## IrAl3 [P-6m2]
PBE results
near-Fermi-level density of states (DOS, window half-width ≈ 0.2 eV): 0.418 states/eV per atom
Hill shear modulus: 33.17 GPa
VRH-averaged elastic modulus E: 90.65 GPa
polycrystalline Poisson's ratio ν (Hill average): 0.366
aggregate compressional wave velocity VP: 4.632 km s⁻¹
aggregate shear-wave velocity VS: 2.127 km s⁻¹